Computed values

Crystal & Symmetry & Case & Functional & Remark & Typical nearest-neighbour Al–Al separation [Å] & Typical separation of Al from its nearest Ta neighbour [Å] & Typical separation of Al from its nearest N neighbour [Å] & Typical nearest-neighbour Ta–Ta separation [Å] & Typical separation of Ta from its nearest N neighbour [Å] & Typical nearest-neighbour N–N separation [Å] \\
\hline
NTa & Fm-3m, No. 225 & randomly distributed substitutional Al on Ta sites, 5.8 per 100 lattice sites, or 12% of the Ta sites & PBEsol & the perfect host distorts too & 2.98 & 3.05 & 1.99 & 2.84 & 2.16 & 2.82 \\